According to PBE+SOC, an ultrathin sheet of ordered GaSe0.5S0.5 (+3% in-plane biaxial strain) has an electron affinity of 4.44 eV.
According to DFT-PBEsol, an ultrathin sheet of WTeSe (+1.5% in-plane biaxial strain) has an electron affinity of 3.65 eV.
At the HSE06@PBE level, a sheet of Tl4O3 (+1% biaxial strain in its plane) shows an electron affinity of 3.53 eV.
According to DFT-PBEsol, an ultrathin sheet of InS has an electron affinity of 4.48 eV.
At the DFT-PBE level, a sheet of MoS2 (+3% biaxial strain in its plane) shows an electron affinity of 4.74 eV.
At the rev-vdW-DF2 level, a sheet of SnGeSeTe (+1% uniaxial strain along a shortest lattice vector) (remark: doubtful) shows an electron affinity of 4.34 eV.
At the WC level, an ultrathin sheet of In3Al2GaSe6 (+0.75% in-plane biaxial strain) (remark: doubtful) shows an electron affinity of 4.40 eV.
According to MS2, an ultrathin sheet of ordered GeS1.25Se0.75 (keeping the Sn4S5Se3 lattice) (remark: doubtful) has an electron affinity of 5.88 eV.
According to DFT (LDA), an ultrathin sheet of HfSSe (+1.6% in-plane biaxial strain) has an electron affinity of 5.36 eV.
According to DFT (LDA), an ultrathin sheet of ordered W0.5Mo0.5S2 (+1% in-plane biaxial strain) has an electron affinity of 4.35 eV.
At the HSEsol level, a sheet of MnPS3 (remark: not the ground state) shows an electron affinity of 4.48 eV.
At the DFT-r2SCAN level, an ultrathin sheet of LiAlCl4 (keeping the LiGaCl4 lattice) shows an electron affinity of 2.82 eV.